PBEsol gives Mg3CdO4 (Pm) an average volume per atom of 12.9 Å^3/atom. GLLB-SC predicts that a 2D slab of monoclinic Mo2S3Te (#8) (1 layer) has an average electron effective mass of 0.56 m₀. r2SCAN predicts that a (10-10)-oriented trigonal PtSn3Te8 surface (#164) (7.4 Å film) has a vacuum work function of 4.95 eV. rev-vdW-DF2 predicts that a (11-20)-oriented trigonal MoTaW surface (#156) (4.5 Å film) (remark: doubtful: it includes the strain energy of another functional's geometry) has a specific surface energy of 3.21 J/m2. PBEsol gives a (0001)-oriented corundum vanadium(III) oxide surface (#167) (9.5 Å film) a D(E) averaged from about 0.2 eV below to about 0.2 eV above EF of 0.608 states/eV per atom and a spin polarisation in the vicinity of the Fermi level of 29.61 %. PBE predicts that a (001)-oriented orthorhombic As2CoNi surface (#58) (7.2 Å film) has an average nearest-neighbor distance ⟨dNN⟩ of 2.327 angstrom, a slab thickness d between the centres of the outermost atoms of 5.765 angstrom and a minimum distance between any two atoms of 2.262 angstrom. PET-OMat-S (machine-learned potential) predicts that rhombohedral CrGeTe3 (#148) (remark: doubtful: it includes the strain energy of another functional's geometry) has a ΔEf of -0.15 eV per atom. LDA gives a 2D slab of GeO3Ti an E_vac − E_VBM of 5.91 eV.